| compound | symmetry | case | method | lowest ω_opt(Γ) (< 0 if imaginary) [cm⁻¹] |
|---|---|---|---|---|
| lithium fluorosulfonate (LiSO₃F) | No. 12 | under biaxial strain of +1.5% in the (001) plane | HSE06+D3(BJ) | 21.57 |
| Ba₂HFBr₂ | No. 115 | - | optB88-vdW | 74.06 |